First-principles data

HgZnSSe (P2221), (110) surface, 12.2 Å film / DFT-HSE06 / theoretical band gap E_g: 1.90 eV
Ga5PAs3Sb (Imm2) / DFT-HSE06 / theoretical band gap E_g: 1.12 eV
NbWSi2C4(11-20) (P3m1), 6.3 Å thick film / r2SCAN+SOC / theoretical band gap E_g: 0.00 eV
BaIr(11-20) (R-3m), 8.7 Å thick film / DFT-HSE06 / theoretical band gap E_g: 0.00 eV